With PBEsol on r2SCAN+rVV10 geometries, we obtain for (Na, F) co-substituted perovskite SrZrO3 (1 Na on Sr sites and 1 F on O sites per 8 formula units) (lowest-energy configuration found, zero stress, space group Pm, pseudocubic axes with a ≤ b ≤ c) (remark: this method missed its lab check) an aa component of the electronic dielectric tensor of 4.61, a b-axis optical permittivity of 4.58 and a high-frequency dielectric constant along c of 4.43.